First-principles data

Compound; Symmetry; System; Method; Calculated smallest direct gap [eV]
MgGeTe2; R-3m; -; revPBE0; 2.390
K2H2S; C2/c, no. 15; -; DFT (LDA); 3.892
Sr3LaY3O9; R3, no. 146; on the lattice of Ba3LaY3O9; hybrid DFT (HSE06); 4.746
KHg2AlS4; I222, no. 23; -; r2SCAN+rVV10+SOC; 2.229